{"compound": "Sn3K2S6", "space_group": "C2/m, No. 12", "method": "r2SCAN+rVV10", "energy of formation [eV/atom]": -0.81}
{"compound": "SnZn2Au3", "space_group": "P-3m1, No. 164", "method": "r2SCAN meta-GGA", "energy of formation [eV/atom]": -0.10}
{"compound": "NbYB4", "space_group": "P6/mmm, No. 191", "method": "r2SCAN meta-GGA", "energy of formation [eV/atom]": -0.79}
{"compound": "CoMg2BaH8", "space_group": "Pmmm, No. 47", "method": "r2SCAN+rVV10", "energy of formation [eV/atom]": -0.38}
{"compound": "AlMgGe", "space_group": "P4/nmm, No. 129", "method": "r2SCAN meta-GGA", "energy of formation [eV/atom]": 0.00}
{"compound": "PtCsI5", "space_group": "C2/m, No. 12", "method": "r2SCAN+rVV10", "energy of formation [eV/atom]": -0.65}
{"compound": "BePt", "space_group": "P4/mmm, No. 123", "method": "DFT (PBEsol)", "energy of formation [eV/atom]": -0.77}
{"compound": "SnIn6Sc2C", "space_group": "R-3m, No. 166", "method": "r2SCAN meta-GGA", "energy of formation [eV/atom]": -0.24}
{"compound": "MgSr2O2F2", "space_group": "I4/mmm, No. 139", "method": "r2SCAN meta-GGA", "energy of formation [eV/atom]": -3.42}
{"compound": "In2Ca3As4", "space_group": "Pnnm, No. 58", "method": "r2SCAN+rVV10", "energy of formation [eV/atom]": -1.04}
{"compound": "RbSbO2", "space_group": "P2_1/m, No. 11", "method": "HSE06+D3", "energy of formation [eV/atom]": -1.51}
{"compound": "Cu4CaSrO4", "space_group": "I-4m2, No. 119", "method": "r2SCAN meta-GGA", "energy of formation [eV/atom]": -1.52}
{"compound": "AuSi3P3", "space_group": "R3m, No. 160", "method": "r2SCAN+rVV10", "energy of formation [eV/atom]": -0.12}
{"compound": "YC3", "space_group": "Cmcm, No. 63", "method": "r2SCAN meta-GGA", "energy of formation [eV/atom]": -0.10}
{"compound": "Cs2LiScCl6", "space_group": "Fm-3m", "method": "r2SCAN+rVV10", "energy of formation [eV/atom]": -2.47}
{"compound": "Ti5OsSb", "space_group": "R3m", "method": "r2SCAN meta-GGA", "energy of formation [eV/atom]": -0.32}